Calculated properties

Zn_Al in NiAl(100) (Al termination, depth 2.9 Å) / BEEF-vdW on rescaled rev-vdW-DF2 geometries (remark: the same calculation in rev-vdW-DF2 missed its lab check on pure metals; the clean slab may be magnetic) / substitution energy (Zn taken from solid Zn, Al returned to solid Al) 0.70 eV